Compound & Case & Theory & Remark & Result \\
\hline
a-InGaZnO (In:Ga:Zn = 1:1:4) & In atom (neighbours O at 2.06, 2.08 and 2.08 Å; nearest metal Zn at 3.07 Å; 1.89 Å from the defect) with the most spin in its sphere at an O vacancy with one H 3.6 Å away (charge 0; as H on metal; the missing O was bonded to 2 In and 2 Zn; the metals nearest to the vacant site are In at 1.9 Å, In at 2.2 Å, Zn at 2.3 Å, Zn at 2.5 Å and In at 3.5 Å) & HSE06 on r2SCAN geometries & a learned potential made the glass; it may ionize in a larger cell; this form is never the stable one in HSE06 & s-orbital spin population in the atom's PAW sphere 0.090 electrons; on-site p spin magnetisation within the PAW radius 0.070 electrons; local d spin magnetization in the PAW sphere 0.012 electrons \\
amorphous oxide of In and Zn in the atomic ratio 1:2 & O atom (neighbours Zn at 1.95 Å (which has 4 O), Zn at 1.99 Å (4 O), Zn at 2.06 Å (4 O), In at 2.22 Å (4 O); 2.88 Å from the defect) at an O vacancy with one H 3.9 Å away (charge 0; as H on metal; the missing O was bonded to 1 In and 3 Zn; the metals nearest to the vacant site are In at 1.9 Å, Zn at 1.9 Å, In at 2.4 Å, In at 2.6 Å and Zn at 3.2 Å) & r2SCAN & a learned potential made the glass; it may ionize in a larger cell; this form is never the stable one in HSE06 & s-orbital spin population in the atom's PAW sphere 0.005 electrons; on-site p spin magnetisation within the PAW radius 0.048 electrons \\
low-density amorphous InGaZnO$_{4}$ (4.75 g/cm³) & In atom (neighbours O at 2.05, 2.12 and 2.15 Å; nearest metal Zn at 3.04 Å; 3.51 Å from the defect) with the most spin in its sphere at an O vacancy holding one H (charge 0; as H on metal; the missing O was bonded to 1 Ga and 2 Zn; nearest metals Ga at 1.7 Å, Zn at 2.8 Å, Zn at 2.8 Å, In at 3.0 Å and In at 3.6 Å) & r2SCAN & a learned potential made the glass; this form is never the stable one in HSE06 & s-orbital spin population in the atom's PAW sphere 0.216 electrons; on-site p spin magnetisation within the PAW radius 0.111 electrons; local d spin magnetization in the PAW sphere -0.007 electrons \\
a-InGaZnO (In:Ga:Zn = 1:1:2) & H atom (neighbours In at 1.80 Å (which has 5 O); nearest O at 2.41 and 2.67 Å) at an O vacancy with one H 4.0 Å away (charge 0; as H on metal; the missing O was bonded to 2 In and 2 Zn; the metals nearest to the vacant site are Ga at 1.8 Å, In at 2.0 Å, Zn at 2.1 Å, Zn at 2.8 Å and Zn at 3.3 Å) & HSE06 on r2SCAN geometries & a learned potential made the glass; this form is never the stable one in HSE06 & s-orbital spin population in the atom's PAW sphere 0.003 electrons \\
amorphous oxide of Ga and Zn in the atomic ratio 2:1 & Ga atom (neighbours O at 1.84, 1.85, 1.86, 1.99 and 2.16 Å; nearest metal Zn at 2.98 Å; 4.64 Å from the defect) at an O vacancy (charge +1; the missing O was bonded to 3 Ga; nearest metals Ga at 1.6 Å, Ga at 2.1 Å, Ga at 2.2 Å, Ga at 3.1 Å and Zn at 3.3 Å) & LAK on r2SCAN geometries & a learned potential made the glass; this form is never the stable one in HSE06 & s-orbital spin population in the atom's PAW sphere 0.002 electrons; on-site p spin magnetisation within the PAW radius 0.002 electrons; local d spin magnetization in the PAW sphere 0.001 electrons \\
non-crystalline Ga$_{2}$O$_{3}$ & Ga atom (neighbours O at 1.89, 1.92, 2.09 and 2.09 Å; nearest metal Ga at 3.05 Å; 1.76 Å from the defect) with the most spin in its sphere at an O vacancy with one H 2.5 Å away (charge 0; as H on metal; the missing O was bonded to 3 Ga; the metals nearest to the vacant site are Ga at 1.8 Å, Ga at 1.8 Å, Ga at 2.5 Å, Ga at 3.1 Å and Ga at 3.4 Å) & LAK on r2SCAN geometries & a learned potential made the glass; this form is never the stable one in HSE06 & s-orbital spin population in the atom's PAW sphere 0.137 electrons; on-site p spin magnetisation within the PAW radius 0.092 electrons; local d spin magnetization in the PAW sphere 0.003 electrons \\
amorphous In-Ga-Zn oxide (In:Ga:Zn = 4:1:1) & In atom (neighbours O at 2.15, 2.16, 2.18, 2.26, 2.28 and 2.31 Å; nearest metal In at 3.14 Å; 2.4 Å from the defect) at an O vacancy with one H 4.2 Å away (charge 0; as H on metal; the missing O was bonded to 1 In and 2 Ga; the metals nearest to the vacant site are In at 1.9 Å, Zn at 2.0 Å, In at 2.4 Å, In at 2.5 Å and Ga at 3.4 Å) & LAK on r2SCAN geometries & a learned potential made the glass; the structure isn't a minimum in HSE06; this form is never the stable one in HSE06 & s-orbital spin population in the atom's PAW sphere -0.002 electrons; on-site p spin magnetisation within the PAW radius -0.002 electrons; local d spin magnetization in the PAW sphere 0.001 electrons \\
a-InGaZnO (In:Ga:Zn = 4:2:3) & O atom (neighbours In at 2.07 Å (which has 5 O), In at 2.11 Å (6 O), In at 2.11 Å (4 O); 3.25 Å from the defect) at an O vacancy holding one H (charge 0; as H on metal; the missing O was bonded to 3 In; nearest metals In at 2.0 Å, In at 2.0 Å, In at 2.3 Å, Zn at 2.8 Å and Zn at 3.0 Å) & LAK on r2SCAN geometries & a learned potential made the glass; it may ionize in a larger cell; this form is never the stable one in HSE06 & s-orbital spin population in the atom's PAW sphere 0.006 electrons; on-site p spin magnetisation within the PAW radius 0.043 electrons \\